Computed values

r²SCAN predicts that Zn2(PO4)(OH) (P-1) has a calculated least direct gap of 4.10 eV.
r²SCAN predicts that CaSmCuO3Cl (P4/nmm) (remark: 4f levels left out) has a calculated least direct gap of 1.29 eV.
r²SCAN gives Mg4V2O9 (P-3c1) a calculated least direct gap of 2.37 eV.
r²SCAN gives Mg2SnSiN4 (I-42m) a calculated least direct gap of 2.35 eV and a calculated band gap with spin-orbit coupling of 1.82 eV.